With r²SCAN, we obtain for Ca₄Mg₂As₂BiSb (Cm, #8) (+1% uniaxial strain along [001]) a conduction-band effective mass of 0.34 m₀. Calculations on C₂H₆Zn (P2₁/c, #14) with rVV10 yield a conduction-band effective mass of 0.61 m₀. With HSE06+D3(BJ), we obtain for SnPt₂Se₆ (C2/m, #12) a conduction-band effective mass of 0.41 m₀. Calculations on CsVCl₆ (C2/m, #12) with HISS (remark: doubtful) yield a conduction-band effective mass of 3.48 m₀.